First-principles data

| Crystal | Space group | Functional | Density ρ [g/cm^3] | Nearest-neighbor distance averaged over all atoms [Å] | Lattice parameter a [Å] | Lattice parameter c [Å] | Ca-site bond length averaged over the 6 nearest neighbours [Å] |
|---|---|---|---|---|---|---|---|
| CaRuNiO6 | P312 | r2SCAN meta-GGA | 4.585 | 1.914 | 4.960 | 5.030 | 2.368 |